Simulation summary

Compound, Symmetry, System, Method, Remark, Result
PbSn3O8, P2, (11-1) surface, r2SCAN+rVV10, -, surface energy 1.61 J/m2
Ag2Mg5Cd3I12Br6, P321, -, r2SCAN+rVV10, -, magnetic moment 0.00 μB/atom
CaMo2O7, P21, (010) surface, r2SCAN meta-GGA, -, surface energy 0.18 J/m2
wurtzite BeSe, P63mc, gap: G0W0, "MPB, on r2SCAN+rVV10 with the gap of G0W0 from r2SCAN", -, shortest wavelength at which a waveguide's dispersion is anomalous 543 nm
LiC5, Cmmm, -, r2SCAN meta-GGA, -, shear modulus 109 GPa; Young's modulus 263 GPa
La2BiTh2O3NTe, Pm, temperature: 300, r2SCAN meta-GGA, -, lattice thermal conductivity along c at 300 K by the Boltzmann equation in r2SCAN 1.91 W/(m K)
CsAgIn2Te4, C2/c, -, HSE06 hybrid DFT, -, calculated least direct gap 1.65 eV; calculated band gap with spin-orbit coupling 1.41 eV
Sr3WO6, I41, NM calculation, r2SCAN+U, -, density 6.27 g/cm³
Sc3ZrH4S2, P3m1, -, r2SCAN meta-GGA, -, resistivity at 300 K of a square wire 8 nm wide in r2SCAN 33.2 μΩ cm
Th2Ni2InBi, I-42d, "temperature: 900, bands: hse06, carriers: electrons, doping: 19", "strained cells' levels (r2SCAN, without spin-orbit coupling)", -, electrons' deformation potential 0.9 eV
α-CuMoO4, P-1, -, r2SCAN+U, the magnetic order is undecided, largest atomic moment 0.75 μB; magnetisation 0.04 T; lead of parallel spins over the best other order -1 meV per magnetic atom
NaInSb4, Pnma, "temperature: 600, bands: hse06, carriers: electrons, doping: 19", "AMSET without the carriers' screening of phonons (r2SCAN's bands fitted to HSE06's, with spin-orbit coupling)", -, rate at which polar phonons scatter electrons in the pure crystal at 600 K 67.1 per ps; Seebeck coefficient with 10¹⁹ electrons per cm³ at 600 K by AMSET -296 μV/K
Mg3GaN3, R3m, -, r2SCAN meta-GGA, -, bulk modulus 133 GPa
Cs2ZrTe3, P21/c, (100) surface, r2SCAN meta-GGA, -, ionization potential 1.92 eV
Tm3Au3Sb4, I-43d, -, r2SCAN meta-GGA, -, volume 23.6 Å³/atom
MgPt, P4/mmm, -, DFT (PBEsol), -, density 11.88 g/cm³; energy above competing phases -98 meV/atom; states at Fermi level 0.21 per eV per atom